We ran r2SCAN meta-GGA on an Ag_Ga center in ordered Ga0.25Al0.75P (No. 215) (ordered alloy) and found that its distance from the Ag atom to its nearest neighbour, P (charge -1) is 2.47 Å, its displacement of the Ag atom from the lattice site (charge -1) is 0.01 Å, its distance from the Ag atom to its nearest neighbour, P (charge -2) is 2.47 Å and its displacement of the Ag atom from the lattice site (charge -2) is 0.01 Å.